Simulation summary

## As2Lu3Se in P-3m1
SCAN results
calculated band gap: 0.00 eV

## Au3CuO8Rb4 in Cm, P = 1.5 GPa
WC results
calculated band gap: 0.62 eV

## Bi2InSn2Tl in P1
HSE06 results
calculated band gap: 0.00 eV

## Au2LaLi2 in I4/mmm, biaxially strained by +1.6% in the (001) plane, cell otherwise fixed
PBEsol+D3(BJ) results
calculated band gap: 0.00 eV

## O3PbZn2 in Immm, P = 2.5 GPa
DD-RSH-CAM+SOC results
calculated band gap: 3.00 eV

## Al2MgTe4 in I422, P = 4 GPa
HSEsol results
calculated band gap: 0.26 eV

## HfSe3TaTe in P3m1
rVV10 results
calculated band gap: 0.00 eV

## BaCeMn2O6 in P4/mmm
HSE06 results
calculated band gap: 0.00 eV